Calculated properties

When strontium fluoride (110) deposited on trigonal silica(01-11) is calculated with r²SCAN+rVV10, the minimum interfacial distance is 1.59 angstrom.
When Pm-3m ZrRh3(100) on Fm-3m MgO(100) is calculated with r²SCAN+rVV10, the minimum interfacial distance is 2.35 angstrom and the interface dipole Δ is 1.71 eV.
We ran r²SCAN+rVV10 on P63mc Ru7B3(0001) on Fm-3m CdF2(111) and found that its minimum interfacial distance is 2.11 angstrom and its interface dipole Δ is -0.0341 eV.
We ran r²SCAN+rVV10 on ruthenium(10-11) deposited on trigonal silica(10-10) and found that its minimum interfacial distance is 2.09 angstrom.
When Fm-3m CaSe(100) on Fd-3m ZnAl2O4(100) is calculated with r²SCAN+rVV10, the minimum interfacial distance is 2.16 angstrom and the interface dipole Δ is -1.68 eV.
When TiRu(100) deposited on zinc antimonate (100) is calculated with r²SCAN+rVV10, the minimum interfacial distance is 1.83 angstrom and the interface dipole Δ is -1.88 eV.
We ran r²SCAN+rVV10 on HoTl(110) deposited on aluminum nitride (11-20) and found that its minimum interfacial distance is 2.27 angstrom and its interface dipole Δ is 0.173 eV.
When titanium digermanide (010) deposited on Ba3As2O8(0001) is calculated with r²SCAN+rVV10, the minimum interfacial distance is 3.32 angstrom and the interface dipole Δ is 1.05 eV.
We ran r²SCAN+rVV10 on I4/mmm In(001) on P21/c HfO2(11-1) and found that its minimum interfacial distance is 2.18 angstrom and its interface dipole Δ is 0.0134 eV.
We ran r²SCAN+rVV10 on silver(111) deposited on magnesium telluride (10-10) and found that its minimum interfacial distance is 2.68 angstrom and its interface dipole Δ is -0.207 eV.
When cobalt distannide (101) deposited on In6WO12(12-3-1) is calculated with r²SCAN+rVV10, the minimum interfacial distance is 1.90 angstrom and the interface dipole Δ is -0.264 eV.
When Cu3Sn(021) deposited on gadolinium indate (11-20) is calculated with r²SCAN+rVV10, the minimum interfacial distance is 2.01 angstrom and the interface dipole Δ is 0.972 eV.